{"compound": "orthorhombic Ru5Ni3Ir3Co", "space_group": "Imm2", "method": "r²SCAN", "net magnetic moment [μB/atom]": 0.37}
{"compound": "infinite-layer CaFeO2", "space_group": "P4/mmm", "method": "HSEsol", "net magnetic moment [μB/atom]": 1.00}
{"compound": "orthorhombic CrIr3(100) surface", "space_group": "Pmmn", "system": "8.5 Å film", "method": "r²SCAN", "net magnetic moment [μB/atom]": 0.41}
{"compound": "CoSeBr", "space_group": "Pmmn", "system": "sheet, 2 layers", "method": "TASK", "net magnetic moment [μB/atom]": 0.03}